Calculated properties

formula	symmetry	system	method	remark	result
low-density amorphous structure of InGaZnO$_4$ at 5.24 grams per cubic centimetre	-	O atom (bonded to 3 In; 2.15 Å from the defect) at interstitial H (charge +1; as a hydroxyl; nearest metals Zn at 2.5 Å, Zn at 2.6 Å, Zn at 2.6 Å, In at 2.7 Å and In at 3.2 Å)	r2SCAN meta-GGA	not checked against measurements; a learned potential made the glass; includes a lasting rearrangement of the glass; without the cell's charged background, about 0.2 eV higher per unit of positive charge; with the core hole its sign may differ	ΔE$_B$(O 1s, initial state) with respect to the pristine-film O average 0.00 eV; ΔE$_B$(O 1s, initial state) with respect to the same site in the defect-free cell 0.36 eV
AlN	-	B$_{\mathrm{i}}$, charge +1, no free-carrier scattering, 1e20 defects/cm³, averaged over directions	r2SCAN + T-matrix and Boltzmann transport	this method missed its lab check on dopants that give free carriers; the defect's scattering is probably a little low	κ$_L$ (300 K, massless defect, IFC perturbation only) 174 W/m-K
Ni substituting for Rh at the Σ3 (111)[1$\bar{1}$0] symmetric tilt grain boundary in RhAl with the CsCl structure	-	one solute atom per 0.61 nm²	RPBE	not checked against measurements	minimum segregation energy over all sites, relative to a substitutional site in bulk RhAl (negative if bound) -0.18 eV
a-HfO$_2$ (6.7 OH/nm²)	-	HfCl4 adsorbed on a full inhibitor layer of acetic acid (bound by AcOH + OH* → C2H3O2* + H2O; 6.7 per nm²), 1.19 nm² cell, gas at 10 Pa	transition-state theory on optB88-vdW//r2SCAN+rVV10	not checked against measurements; one patch of a glass that a learned potential made; with estimated vibrations	base-10 logarithm of the equilibrium fractional coverage of the intact adsorbate at 250 °C, without reactions -0.7
wurtzite GaN co-doped with Mg (8.33% of cation sites) and Zr (8.33% of cation sites)	-	(0001) film at 0% biaxial strain, one quasi-random Ga40Mg4Zr4N48 cell	GGA-PBEsol	not checked against measurements	longitudinal acoustic velocity along c (open circuit) 7.42 km s⁻¹
amorphous SiO2 with 4.1 OH per nm²	-	O atom (in O2S; bonded to S, and to Si of the surface; accepting an H bond from O) of reacted SO2 (inserted into a surface Si-O bond), coverage 0.69 per nm²	r2SCAN ΔSCF on r2SCAN+rVV10 geometries	its lab check passed, but had no case like this; one small patch, and a learned potential made the glass; the surface is metastable, as it has a lower form; other products may be lower	O 1s BE (vs. E$_{vac}$ of the adsorbate-free surface, one-point calibration to experiment) 539.01 eV; E$_B$(O 1s) − E$_B$(substrate O 1s) 0.81 eV; O 1s BE shift from the substrate line (initial-state part only) 1.16 eV; relaxation contribution to the O 1s chemical shift with respect to the substrate peak -0.35 eV
gas-phase dissociative ionization e⁻ + Ru(CO)4(CNMe) → Ru(CO)3(CNMe) + CO⁺ + 2 e⁻	-	CNMe: methyl isocyanide	ωB97M-V//ωB97X-D3(BJ)	not checked against measurements	thermodynamic threshold energy at 0 K 15.51 eV
otherwise passivated Si(001)-(2×1):H surface	-	reaction SnH2* → Sn* + H2(g) (elimination from an adsorbed fragment; the group's H leaves with one of its own H atoms) bridging neighbouring atoms of two dimers in one row (Si and Si), 2.36 nm² cell	r2SCAN+rVV10	-	H-H distance at the transition state (a bond that the reaction forms) 1.37 Å; Sn-H distance at the transition state (a bond that the reaction breaks, shorter of two) 1.78 Å; Sn-H distance at the transition state (a bond that the reaction breaks, longer of two) 1.92 Å; lower limit on ν$_i$ of the TS imaginary mode 1240 cm⁻¹
O⁻ formation from gaseous HNCO by electron-induced ion-pair dissociation, leaving HNC⁺	-	parent molecule: isocyanic acid	B2GP-PLYP-D3(BJ)//ωB97X-D3(BJ)	not checked against measurements	thermodynamic threshold energy at 0 K 16.44 eV
gas-phase dissociative ionization e⁻ + B(SiMe3)Cl2 → B(SiMe3)Cl⁺ + Cl + 2 e⁻	-	-	ωB97M-V//ωB97X-D3(BJ)	not checked against measurements	thermodynamic threshold energy at 0 K 11.33 eV
β-Si3N4(0001) with 6.0 NH2 and 6.0 NH per nm²	-	etch step (*N)SiF3 + H2O(g) → *NH + SiF3(OH)(g) (H2O breaking the last Si-N back bond; once the site has reacted with 2 HF; the site also has a dative bond), 1.50 nm² cell	transition-state theory on r2SCAN+rVV10	this method missed its lab check on barriers; the reference surface relaxed to a lower form	log10(rate/s⁻¹) per free site, from the gas at 1 Torr and 25 °C -7.3; log10(rate/s⁻¹) per free site, from the gas at 1 Torr and 250 °C -3.6; log10(rate/s⁻¹) per free site, from the gas at 1 Torr and 600 °C -1.6; log10 k$_{ads}$→TS (s⁻¹) at 25 °C, adsorbed state as reactant -5.7; log10 k$_{ads}$→TS (s⁻¹) at 250 °C, adsorbed state as reactant 1.7; log10 k$_{ads}$→TS (s⁻¹) at 600 °C, adsorbed state as reactant 5.7
rutile TiO$_2$	P4$_2$/mnm, No. 136	H$_{\mathrm{i}}$–H$_{\mathrm{i}}$ center, charge 0, spin 1, about C1 symmetry, nucleus: Ti with 6 O at 1.98 to 2.04 Å, with the most spin	r2SCAN on HSE06 geometries	hardly checked against measurements for such a metal; much of the isotropic part may be the PAW potential's error; the orbital term is left out, and may be large; in a test radical the isotropic part was over 25% off the all-electron value	isotropic HFCC of titanium-47 4.65 MHz